Calculated properties

formula	case	theory	remark	binding energy to the surface (negative if bound) [eV]
SiH2Br2-adsorbed α-cristobalite SiO2 (101) surface, 4.9 single silanol groups/nm²	intact molecule, surface coverage 0.61 nm^-2	ωB97M-V//r²SCAN+rVV10	the same calculation in r2SCAN+rVV10 missed its lab check	-0.48